Simulation summary

DFT-HSE06 gives the (010) surface plane of Ti2N2O (Cmc2_1) (film thickness 9.0 Å) a computed bandgap of 3.25 eV.

MS1 predicts that 9R-BaRuO3 has a computed bandgap of 0.00 eV.